First-principles data

Sc<sub>2</sub>Se<sub>2</sub>Te (Immm, orthorhombic), under 1 GPa pressure by LAK -> cell volume per atom 27.7 Å3/atom
K<sub>3</sub>SbSe<sub>3</sub> (R3m, rhombohedral) by HLE17 -> calculated bandgap 2.33 eV